Relaxed structures from a DFT study of these cases:
- Al on Ga's site with added H near the interface of amorphous SiO2 on β-Ga2O3(-201)
- Al on Ga's site near the interface of amorphous SiO2 on β-Ga2O3(-201)

They can include metastable forms and reference structures, such as a clean host or a free molecule. Learned potentials proposed many of the starting structures, and made any amorphous part.

A periodic cell (AlGa59HO156Si33, net moment 1 μB), relaxed in r2SCAN:
250
Lattice="10.5862 0 0 0.3246 10.5813 0 0 0 27.0751" pbc="T T T"
Ga 4.1 6.842 0.309
Ga 7.993 0.598 0.384
Ga 10.262 2.89 0.643
Ga 1.762 4.765 0.69
O 9.785 1.104 0.838
O 3.517 5.166 0.837
O 5.827 7.176 0.903
O 8.05 9.396 0.897
O 1.428 3.028 1.116
O 8.972 6.534 1.05
O 2.077 0.333 1.224
Ga 6.377 8.841 1.336
O 10.763 8.886 1.266
O 6.942 1.641 1.427
O 3.037 8.002 1.39
O 4.118 2.383 1.486
O 6.294 4.472 1.471
O 5.136 10.116 1.531
O 9.073 3.855 1.586
O 0.839 5.976 1.697
Ga 4.556 4.093 2.225
Ga 0.15 0.081 2.285
Ga 7.444 3.238 2.323
Ga 6.583 6.106 2.334
Ga 9.034 8.462 2.279
Ga 5.316 1.214 2.355
Ga 2.474 2.099 2.41
Ga 1.479 7.548 2.435
Ga 3.528 9.61 2.425
Ga 9.694 5.461 2.54
O 7.201 7.998 2.984
O 0.791 1.527 3.319
O 1.708 9.318 3.332
O 9.524 10.056 3.27
O 2.975 3.686 3.404
O 5.072 5.683 3.387
O 10.042 7.285 3.421
O 3.49 0.748 3.467
O 5.779 2.867 3.478
O 7.954 5.305 3.454
O 6.357 0.101 3.664
O 8.524 2.278 3.677
O 10.713 4.386 3.748
O 4.537 8.548 3.698
O 2.314 6.547 3.808
Ga 8.031 0.599 4.19
Ga 10.227 2.683 4.206
Ga 1.841 4.824 4.241
Ga 4.045 6.876 4.271
Ga 6.201 9.039 4.286
Ga 1.533 9.422 5.223
Ga 3.404 0.939 5.306
Ga 5.593 3.059 5.286
Ga 7.774 5.215 5.296
Ga 9.931 7.321 5.29
O 5.074 1.398 5.937
O 7.272 3.552 5.9
O 9.456 5.653 5.914
O 1.018 7.779 5.884
O 3.201 9.849 5.872
O 0.043 0.035 6.017
O 6.577 6.419 6.009
O 8.71 8.517 5.993
O 7.87 0.711 6.075
O 2.255 2.149 6.087
O 10.086 2.816 6.082
O 4.437 4.255 6.081
O 1.677 4.926 6.111
O 3.848 7.035 6.122
O 5.989 9.171 6.122
Ga 9.378 10.041 7.036
Ga 0.685 1.567 7.067
Ga 8.293 2.449 7.09
Ga 2.888 3.684 7.107
Ga 10.505 4.546 7.116
Ga 5.064 5.777 7.086
Ga 2.077 6.672 7.101
Ga 7.206 7.913 7.096
Ga 4.223 8.789 7.106
Ga 6.078 0.348 7.176
O 9.493 1.205 8.09
O 3.284 5.426 8.131
O 5.465 7.522 8.102
O 2.683 8.216 8.139
O 7.588 9.662 8.121
O 6.77 1.863 8.219
O 1.111 3.317 8.163
O 8.964 3.926 8.201
O 0.541 6.077 8.159
O 4.804 10.318 8.23
O 1.672 0.517 8.339
O 8.243 6.809 8.299
O 10.373 8.955 8.278
O 3.923 2.661 8.394
O 6.106 4.738 8.352
Ga 1.477 9.409 8.832
Ga 7.801 5.135 8.931
Ga 9.93 7.268 8.85
Ga 3.335 1.027 8.962
Ga 5.61 3.08 8.999
H 4.168 9.352 9.812
Ga 9.331 1.357 9.926
Ga 5.443 7.463 9.941
Ga 0.947 3.418 10.03
Ga 3.12 5.506 9.976
Ga 7.422 9.795 9.989
O 9.138 10.264 10.45
O 4.818 5.887 10.532
O 7.074 8.038 10.471
O 0.409 1.764 10.6
O 2.629 3.865 10.64
O 4.264 8.783 10.599
O 9.792 7.286 10.718
O 1.333 9.419 10.692
O 3.182 1.118 10.809
O 7.699 5.261 10.814
O 2.03 6.766 10.766
O 5.961 0.319 10.903
O 5.628 3.233 10.868
O 10.364 4.564 10.944
O 8.316 2.298 11.296
Al 8.035 7.017 11.639
Ga 10.21 9.173 11.612
Ga 0.498 6.162 11.687
Ga 2.627 8.339 11.777
Ga 1.5 0.701 11.885
Ga 5.777 4.908 11.887
Ga 6.453 1.844 11.99
Ga 3.555 2.838 12.042
Ga 8.786 4.141 11.997
Ga 4.704 10.541 12.109
O 8.646 8.595 12.473
O 6.426 6.524 12.602
O 10.409 0.148 12.662
O 2.984 9.976 12.653
O 0.746 7.874 12.829
Ga 9.157 1.405 12.94
O 4.789 1.65 12.857
O 1.95 2.29 12.949
O 4.213 4.439 12.902
O 8.965 5.987 12.944
O 1.437 5.161 13.02
O 3.693 7.295 12.959
O 6.983 3.728 13.196
O 5.717 9.387 13.229
O 7.508 0.739 13.363
O 9.704 3.107 13.367
Ga 3.101 5.721 13.618
Ga 7.516 9.505 13.561
Ga 0.866 3.537 13.748
Ga 5.424 7.633 13.721
Si 8.436 6.59 14.435
Si 0.594 7.893 14.467
O 7.399 7.856 14.569
Si 7.005 3.885 14.858
O 1.703 6.856 15.047
O 9.811 7.238 15.043
O 0.911 9.387 14.952
O 7.828 5.266 15.184
O 4.812 7.242 15.385
O 7.67 2.552 15.518
O 5.521 3.99 15.538
O 0.76 4.196 15.461
O 9.265 0.382 15.615
O 3.159 5.16 15.692
Si 1.524 5.5 15.967
Si 0.499 10.445 16.098
O 1.147 1.157 16.29
Si 8.106 1.26 16.381
O 3.249 2.78 16.43
Si 4.19 4.088 16.432
Si 4.841 8.032 16.754
O 3.896 9.377 16.836
O 6.852 0.346 16.869
O 6.367 8.479 17.143
Si 2.115 2.013 17.299
O 0.945 5.975 17.37
O 0.522 9.556 17.436
O 8.896 1.715 17.707
O 4.481 4.557 17.961
O 4.229 7.13 17.974
Si 6.747 9.796 17.991
O 2.997 1.054 18.227
O 8.075 4.145 18.164
O 1.288 2.969 18.321
Si 3.804 10.113 18.292
O 9.125 6.433 18.682
Si 4.857 5.91 18.813
O 6.458 6.138 18.802
Si 10.746 6.287 18.755
O 5.361 10.143 18.818
Si 8.426 2.729 18.854
Si 0.997 9.214 18.946
O 7.997 9.539 19
Si 7.884 5.469 19.085
O 2.59 9.428 19.148
O 0.729 7.671 19.311
O 7.053 2.201 19.546
Si 0.602 3.456 19.722
O 0.521 5.069 19.733
O 9.695 2.841 19.845
O 10.556 10.117 19.831
O 4.285 5.915 20.325
Si 9.005 9.81 20.255
O 7.889 4.978 20.625
Si 6.934 1.562 21.044
O 8.107 0.469 21.093
O 1.383 3.066 21.056
O 5.489 0.877 21.281
O 9.096 8.569 21.294
O 3.311 10.29 21.716
Si 4.379 5.601 21.932
Si 7.291 4.362 22.008
O 3.539 2.31 22.145
O 7.318 2.744 22.07
O 5.725 4.732 22.146
Si 4.129 0.826 22.159
Si 2.329 3.343 22.334
O 3.018 4.805 22.332
O 0.877 8.802 22.526
Si 9.815 8.673 22.755
Si 2.157 9.789 22.812
O 4.505 6.886 22.912
O 8.261 4.933 23.154
O 1.182 0.599 23.281
O 9.271 10.025 23.485
O 9.308 7.361 23.561
O 4.53 0.536 23.697
O 1.473 3.1 23.714
O 3.054 9.2 24.015
Si 8.262 6.232 24.121
O 6.723 6.644 24.242
Si 0.927 1.724 24.391
Si 5.215 7.192 24.374
O 5.528 8.777 24.62
Si 4.397 9.9 24.641
O 9.935 1.605 24.746
Si 8.998 0.248 24.89
O 8.717 5.805 25.593
O 4.277 6.695 25.576
O 7.681 0.729 25.66
O 1.687 1.419 25.803
O 9.926 9.688 25.892
O 4.085 10.457 26.128
O 0.235 7.224 26.303
O 1.801 9.372 26.33
Si 2.262 0.162 26.671
O 10.708 4.631 26.706
Si 0.369 8.776 26.691
Si 9.786 6.037 26.761

A periodic cell (AlGa59HO156Si33, net moment 1 μB), relaxed in r2SCAN:
250
Lattice="10.5862 0 0 0.3246 10.5813 0 0 0 27.0751" pbc="T T T"
Ga 4.105 6.839 0.298
Ga 8.003 0.596 0.375
Ga 10.271 2.886 0.637
Ga 1.771 4.76 0.681
O 9.794 1.101 0.832
O 3.526 5.162 0.828
O 5.832 7.172 0.888
O 8.06 9.393 0.882
O 8.982 6.533 1.046
O 1.436 3.025 1.112
O 2.081 0.329 1.217
Ga 6.386 8.837 1.308
O 10.77 8.882 1.256
O 6.951 1.643 1.412
O 3.041 7.996 1.379
O 4.125 2.38 1.474
O 6.307 4.475 1.456
O 5.145 10.11 1.518
O 9.084 3.855 1.578
O 0.847 5.968 1.689
Ga 4.568 4.089 2.212
Ga 0.16 0.075 2.279
Ga 5.325 1.212 2.338
Ga 7.453 3.238 2.311
Ga 6.595 6.105 2.323
Ga 9.045 8.451 2.262
Ga 2.483 2.095 2.404
Ga 1.489 7.538 2.431
Ga 3.534 9.605 2.412
Ga 9.707 5.454 2.536
O 7.212 7.99 2.962
O 0.799 1.522 3.315
O 1.715 9.309 3.323
O 9.532 10.046 3.259
O 2.988 3.678 3.401
O 7.965 5.303 3.45
O 5.088 5.677 3.383
O 10.056 7.278 3.414
O 3.496 0.741 3.454
O 5.792 2.874 3.455
O 6.37 0.1 3.639
O 8.539 2.274 3.666
O 4.541 8.536 3.677
O 0.134 4.381 3.755
O 2.325 6.532 3.801
Ga 8.043 0.596 4.171
Ga 10.238 2.675 4.211
Ga 1.854 4.811 4.247
Ga 6.207 9.036 4.246
Ga 4.054 6.867 4.266
Ga 1.546 9.413 5.216
Ga 3.408 0.938 5.295
Ga 5.597 3.075 5.261
Ga 7.787 5.202 5.291
Ga 9.953 7.304 5.281
O 3.217 9.839 5.849
O 5.089 1.406 5.878
O 7.281 3.54 5.886
O 9.456 5.654 5.932
O 1.037 7.767 5.875
O 0.062 0.031 6.011
O 6.595 6.394 6.031
O 8.743 8.496 6.001
O 7.89 0.698 6.058
O 2.258 2.139 6.087
O 10.094 2.806 6.089
O 4.438 4.244 6.083
O 1.683 4.911 6.116
O 3.864 7.022 6.115
O 6.025 9.153 6.077
Ga 9.415 10.027 7.027
Ga 6.099 0.352 7.093
Ga 0.707 1.548 7.09
Ga 8.309 2.447 7.086
Ga 2.9 3.656 7.127
Ga 10.515 4.534 7.121
Ga 5.062 5.765 7.092
Ga 2.087 6.658 7.096
Ga 7.217 7.906 7.073
Ga 4.238 8.799 7.092
O 9.508 1.2 8.094
O 3.282 5.405 8.132
O 5.471 7.544 8.088
O 2.71 8.185 8.134
O 7.615 9.65 8.075
O 4.874 10.336 8.126
O 6.789 1.843 8.199
O 1.109 3.303 8.174
O 8.954 3.944 8.195
O 0.535 6.074 8.155
O 1.707 0.478 8.342
O 6.096 4.717 8.346
O 10.409 8.948 8.282
O 3.925 2.607 8.399
O 8.188 6.873 8.4
Ga 9.931 7.27 8.845
Ga 7.778 5.148 8.922
Ga 1.524 9.377 8.871
Ga 3.39 0.931 8.978
Ga 5.61 3.048 8.983
Ga 9.345 1.357 9.935
Ga 5.138 7.667 9.876
Ga 7.409 9.956 9.87
Ga 0.946 3.411 10.045
Ga 3.105 5.504 9.979
O 9.117 10.264 10.441
O 4.797 5.984 10.49
O 0.408 1.761 10.621
O 2.623 3.869 10.647
O 6.852 8.215 10.64
O 9.743 7.271 10.713
O 4.139 8.937 10.661
O 1.29 9.41 10.714
O 5.943 0.418 10.798
O 3.142 1.144 10.805
O 5.63 3.266 10.849
O 7.688 5.28 10.809
O 2.009 6.767 10.765
O 10.353 4.56 10.961
O 8.305 2.294 11.302
H 6.449 8.604 11.481
Ga 10.189 9.163 11.618
Ga 0.495 6.165 11.699
Al 8.058 6.965 11.655
Ga 5.743 4.95 11.815
Ga 2.667 8.369 11.753
Ga 1.47 0.695 11.928
Ga 4.627 10.492 11.932
Ga 6.416 1.866 11.997
Ga 3.537 2.813 12.042
Ga 8.769 4.125 12.006
O 8.616 8.571 12.458
O 6.433 6.508 12.607
O 10.361 0.143 12.672
O 2.942 9.998 12.71
O 4.758 1.585 12.813
O 0.692 7.854 12.837
O 4.212 4.434 12.864
O 5.803 9.277 12.945
Ga 9.121 1.407 12.952
O 1.931 2.296 12.965
O 1.421 5.152 13.033
O 8.955 5.97 12.968
O 3.665 7.28 12.986
O 6.975 3.706 13.193
O 7.474 0.727 13.372
O 9.684 3.101 13.387
Ga 3.091 5.694 13.609
Ga 7.532 9.5 13.588
Ga 5.395 7.62 13.701
Ga 0.845 3.535 13.766
Si 8.41 6.587 14.451
Si 0.562 7.887 14.472
O 7.373 7.864 14.578
Si 6.984 3.876 14.849
O 0.877 9.385 14.95
O 1.671 6.863 15.064
O 9.777 7.241 15.063
O 7.787 5.268 15.189
O 4.808 7.289 15.381
O 7.655 2.555 15.528
O 5.495 3.975 15.523
O 0.744 4.199 15.477
O 9.241 0.377 15.626
O 3.149 5.166 15.677
Si 1.511 5.506 15.972
Si 0.479 10.44 16.102
O 1.124 1.155 16.299
Si 8.091 1.265 16.394
O 3.221 2.785 16.43
Si 4.171 4.087 16.424
Si 4.832 8.054 16.761
O 3.888 9.398 16.847
O 6.832 0.362 16.884
O 6.357 8.495 17.157
Si 2.091 2.018 17.303
O 0.954 5.97 17.389
O 0.511 9.548 17.438
O 8.89 1.717 17.714
O 4.469 4.562 17.95
O 4.221 7.136 17.967
Si 6.733 9.812 18.007
O 2.979 1.068 18.238
O 8.076 4.149 18.163
O 1.267 2.977 18.324
Si 3.791 10.129 18.305
O 9.121 6.44 18.677
Si 4.851 5.914 18.802
O 6.452 6.138 18.785
Si 10.741 6.291 18.763
O 5.347 10.157 18.834
Si 8.422 2.735 18.859
Si 0.988 9.216 18.95
O 7.985 9.551 19.011
Si 7.88 5.476 19.078
O 2.579 9.435 19.154
O 0.722 7.675 19.322
O 7.046 2.209 19.548
Si 0.591 3.462 19.73
O 0.505 5.074 19.749
O 10.548 10.126 19.83
O 9.685 2.844 19.857
O 4.286 5.918 20.317
Si 9 9.82 20.26
O 7.879 4.99 20.62
Si 6.933 1.571 21.047
O 8.107 0.48 21.099
O 1.381 3.069 21.057
O 5.492 0.884 21.283
O 9.094 8.574 21.293
O 3.314 10.299 21.71
Si 4.378 5.607 21.925
Si 7.289 4.372 22.004
O 3.542 2.32 22.14
O 7.318 2.754 22.072
O 5.723 4.738 22.145
Si 4.13 0.835 22.157
Si 2.33 3.351 22.332
O 3.016 4.814 22.326
O 0.881 8.807 22.517
Si 9.82 8.677 22.75
Si 2.16 9.795 22.805
O 4.508 6.895 22.902
O 8.264 4.942 23.146
O 1.185 0.605 23.275
O 9.279 10.03 23.478
O 9.316 7.365 23.558
O 4.529 0.545 23.695
O 1.478 3.106 23.714
O 3.058 9.205 24.008
Si 8.268 6.238 24.117
O 6.728 6.652 24.235
Si 0.931 1.728 24.387
Si 5.218 7.198 24.365
O 5.531 8.782 24.612
Si 4.399 9.905 24.635
O 9.94 1.609 24.744
Si 9.005 0.25 24.884
O 8.721 5.808 25.589
O 4.28 6.697 25.564
O 7.687 0.728 25.653
O 1.692 1.42 25.798
O 9.935 9.687 25.882
O 4.09 10.458 26.124
O 0.243 7.222 26.295
O 1.808 9.371 26.321
Si 2.267 0.161 26.664
O 10.715 4.628 26.697
Si 0.377 8.773 26.682
Si 9.794 6.034 26.754

A periodic cell (AlGa59HO156Si33, charge +1), relaxed in r2SCAN:
250
Lattice="10.5862 0 0 0.3246 10.5813 0 0 0 27.0751" pbc="T T T"
Ga 4.096 6.84 0.308
Ga 7.991 0.598 0.382
Ga 10.26 2.896 0.643
Ga 1.755 4.77 0.697
O 9.779 1.112 0.856
O 3.508 5.173 0.864
O 5.819 7.177 0.92
O 8.047 9.4 0.915
O 1.419 3.037 1.139
O 8.965 6.537 1.063
O 2.07 0.338 1.235
Ga 6.374 8.842 1.331
O 10.759 8.89 1.281
O 6.945 1.636 1.442
O 3.037 8.003 1.403
O 4.115 2.386 1.498
O 6.29 4.475 1.485
O 5.136 10.117 1.545
O 9.073 3.853 1.602
O 0.838 5.974 1.72
Ga 4.55 4.096 2.232
Ga 0.147 0.086 2.287
Ga 7.44 3.238 2.324
Ga 6.579 6.109 2.345
Ga 9.031 8.465 2.288
Ga 5.315 1.218 2.357
Ga 2.47 2.1 2.416
Ga 1.475 7.554 2.436
Ga 3.521 9.615 2.423
Ga 9.69 5.463 2.543
O 7.193 8.005 2.999
O 0.788 1.524 3.338
O 1.704 9.32 3.344
O 9.524 10.058 3.287
O 2.974 3.683 3.424
O 5.073 5.683 3.408
O 10.033 7.29 3.434
O 3.486 0.75 3.477
O 5.777 2.868 3.487
O 7.952 5.314 3.464
O 6.351 0.111 3.683
O 8.518 2.286 3.695
O 4.523 8.555 3.711
O 10.703 4.393 3.768
O 2.304 6.556 3.822
Ga 8.028 0.605 4.189
Ga 10.223 2.687 4.205
Ga 1.835 4.83 4.237
Ga 4.037 6.88 4.269
Ga 6.188 9.048 4.279
Ga 1.533 9.423 5.227
Ga 3.405 0.941 5.31
Ga 5.594 3.061 5.289
Ga 7.774 5.215 5.299
Ga 9.931 7.32 5.296
O 5.073 1.401 5.945
O 7.272 3.555 5.909
O 9.453 5.656 5.925
O 1.014 7.784 5.894
O 3.198 9.854 5.881
O 0.045 0.034 6.032
O 6.581 6.418 6.018
O 8.714 8.517 6.004
O 7.874 0.712 6.08
O 2.258 2.148 6.099
O 10.088 2.814 6.089
O 4.441 4.254 6.091
O 1.677 4.926 6.114
O 3.849 7.036 6.125
O 5.992 9.171 6.121
Ga 9.378 10.042 7.041
Ga 0.685 1.569 7.073
Ga 8.295 2.45 7.091
Ga 2.889 3.688 7.109
Ga 10.508 4.547 7.115
Ga 5.064 5.78 7.087
Ga 2.079 6.672 7.1
Ga 7.206 7.915 7.097
Ga 4.224 8.789 7.103
Ga 6.081 0.349 7.173
O 9.49 1.212 8.102
O 3.283 5.428 8.133
O 5.466 7.526 8.103
O 2.684 8.217 8.137
O 7.586 9.666 8.121
O 6.769 1.867 8.216
O 1.111 3.32 8.167
O 8.965 3.928 8.201
O 0.541 6.079 8.156
O 4.804 10.32 8.225
O 1.673 0.516 8.34
O 6.11 4.741 8.349
O 8.246 6.813 8.3
O 10.374 8.956 8.279
O 3.925 2.661 8.393
Ga 9.933 7.268 8.849
Ga 1.478 9.408 8.829
Ga 7.804 5.139 8.926
Ga 3.336 1.028 8.956
Ga 5.611 3.085 8.992
H 4.174 9.349 9.803
Ga 9.343 1.345 9.938
Ga 5.447 7.464 9.943
Ga 0.956 3.419 10.033
Ga 3.126 5.51 9.98
Ga 7.426 9.792 9.989
O 9.143 10.255 10.441
O 4.827 5.883 10.521
O 7.079 8.037 10.464
O 0.419 1.765 10.589
O 2.639 3.863 10.631
O 4.266 8.782 10.591
O 9.799 7.284 10.712
O 1.337 9.418 10.685
O 3.184 1.113 10.799
O 7.71 5.258 10.802
O 2.028 6.767 10.754
O 5.965 0.325 10.883
O 5.64 3.236 10.855
O 10.371 4.564 10.935
O 8.326 2.295 11.279
Al 8.041 7.015 11.632
Ga 10.217 9.169 11.609
Ga 0.503 6.161 11.691
Ga 2.628 8.334 11.778
Ga 1.506 0.701 11.879
Ga 5.778 4.907 11.885
Ga 6.462 1.847 11.977
Ga 3.556 2.845 12.045
Ga 8.789 4.138 11.99
Ga 4.709 10.542 12.1
O 8.652 8.594 12.463
O 10.412 0.152 12.646
O 6.432 6.522 12.588
O 2.989 9.976 12.643
O 4.795 1.653 12.839
O 0.754 7.876 12.821
O 1.951 2.291 12.934
O 4.214 4.444 12.891
O 8.977 5.982 12.93
O 3.701 7.287 12.944
Ga 9.163 1.401 12.963
O 1.452 5.157 13.006
O 6.993 3.722 13.175
O 5.726 9.382 13.205
O 7.509 0.733 13.337
O 9.712 3.105 13.352
Ga 3.108 5.727 13.642
Ga 7.52 9.501 13.553
Ga 0.874 3.541 13.745
Ga 5.43 7.631 13.715
Si 8.444 6.586 14.426
Si 0.601 7.896 14.464
O 7.404 7.853 14.552
Si 7.007 3.879 14.846
O 0.913 9.392 14.941
O 1.708 6.853 15.034
O 9.816 7.239 15.029
O 7.831 5.261 15.162
O 0.757 4.201 15.448
O 4.813 7.238 15.372
O 7.67 2.543 15.493
O 5.521 3.99 15.514
O 9.274 0.397 15.584
O 3.161 5.158 15.669
Si 1.524 5.5 15.964
Si 0.503 10.452 16.091
O 1.153 1.161 16.276
Si 8.111 1.258 16.374
O 3.247 2.785 16.411
Si 4.195 4.087 16.422
Si 4.844 8.028 16.746
O 3.898 9.371 16.822
O 6.865 0.334 16.853
O 6.372 8.473 17.124
Si 2.123 2.014 17.292
O 0.946 5.976 17.362
O 0.513 9.565 17.427
O 8.903 1.72 17.691
O 4.485 4.559 17.946
O 4.232 7.125 17.963
Si 6.754 9.786 17.982
O 3.017 1.055 18.207
O 8.072 4.141 18.159
O 1.297 2.966 18.315
Si 3.809 10.11 18.28
O 9.129 6.425 18.679
Si 8.431 2.726 18.849
Si 4.859 5.91 18.812
O 6.46 6.135 18.799
Si 10.749 6.285 18.755
O 5.367 10.133 18.803
Si 0.994 9.219 18.939
O 8.001 9.53 18.993
Si 7.886 5.464 19.085
O 2.587 9.438 19.133
O 0.732 7.674 19.297
O 7.06 2.187 19.535
Si 0.611 3.453 19.719
O 0.534 5.066 19.727
O 9.702 2.838 19.835
O 10.551 10.115 19.828
O 4.284 5.915 20.321
Si 9.001 9.803 20.256
O 7.891 4.971 20.623
Si 6.927 1.555 21.037
O 8.094 0.456 21.096
O 1.39 3.058 21.053
O 5.476 0.882 21.269
O 9.097 8.563 21.296
O 3.301 10.288 21.725
Si 4.375 5.599 21.931
Si 7.287 4.357 22.005
O 7.312 2.739 22.062
O 5.723 4.735 22.143
Si 4.127 0.819 22.163
O 3.533 2.302 22.175
Si 2.326 3.341 22.338
O 3.015 4.802 22.33
O 0.872 8.798 22.537
Si 9.81 8.667 22.758
Si 2.152 9.785 22.822
O 4.497 6.881 22.92
O 8.254 4.928 23.156
O 1.176 0.593 23.303
O 9.267 10.018 23.496
O 9.299 7.359 23.57
O 4.549 0.511 23.693
O 1.459 3.103 23.716
O 3.05 9.198 24.028
Si 8.253 6.227 24.121
O 6.713 6.636 24.254
Si 0.914 1.73 24.396
Si 5.204 7.18 24.383
Si 4.394 9.896 24.65
O 5.513 8.76 24.665
O 9.922 1.609 24.756
Si 8.989 0.25 24.892
O 8.708 5.803 25.599
O 4.266 6.669 25.585
O 7.671 0.729 25.667
O 1.663 1.433 25.822
O 9.915 9.7 25.914
O 4.075 10.473 26.133
O 0.228 7.228 26.322
O 1.796 9.377 26.347
Si 2.252 0.173 26.673
O 10.7 4.635 26.723
Si 0.362 8.782 26.699
Si 9.772 6.042 26.763
